HSE06 run on tetragonal LiYbO₂ (I4₁/amd) (remark: 4f levels left out) finished: theoretical direct band gap = 6.276 eV